[rev-vdW-DF2] α-cristobalite SiO₂(101) surface with 4.9 single silanol groups per nm², band of the Sn-O stretch of OH bonded to Sn (the lower in wavenumber of 2 such; one mode per cell) at the reacting site before the step Sn-O-H* + HfCl4 → Sn-O-HfCl3* + HCl (earlier: SnCl4 binds at O-H and loses Cl as HCl, then H2O replaces the grafted group's Cl with OH, releasing HCl (three times)), cell area 1.6 nm²: mean length of the bonds involved in the stretch = 2.007 Å